DFT results

When BaLiP in No. 194 is calculated with r2SCAN, the volume per atom is 25.6 Å3/atom.
When a Ru_Co center in Pd2Pt9Co in No. 123 (1 in 4) is calculated with r2SCAN+rVV10 (remark: not the ground state), the electronic density of states near the Fermi level (within about 0.4 eV) is 1.226 states/eV per atom, the spin polarization near the Fermi level is -5.48 % and the largest local spin magnetic moment μ_spin is 2.334 μ_B.